First-principles data

At the PBEsol level, the yttrium tantalum oxide YTaO4 (Cmc2_1) (at a pressure of 10 GPa) shows a calculated band gap Eg of 3.6 eV. Measurements on YTaO4 (phase not stated) at ambient pressure find an optical gap of 5.0 eV (luminescence excitation spectrum).

According to PBE, TeMoO6 (P4/mmm) (remark: doubtful: the gap is so narrow that the bands may be crossed or inverted) has a calculated band gap Eg of 0.1 eV.

At the HSE06 level, CuSbS2 (Pnma) (+0.5% uniaxial strain along [001]) shows a calculated band gap Eg of 1.5 eV. When unstrained CuSbS2 (Pnma) is measured, the band gap is 1.5 eV (approximate).

At the PBEsol level, a nanosheet of lithium gallium telluride LiGaTe2 shows a calculated band gap Eg of 0.0 eV.